Formula	System	Method	Remark	E_seg at the most favorable segregation site, relative to a substitutional site in bulk Cu (negative if bound) [eV]
Mg at the Σ13 (510)[001] symmetric tilt grain boundary in fcc Cu	solute coverage of one atom per 0.98 nm²	DFT (r2SCAN)	this method missed its lab check	-1.03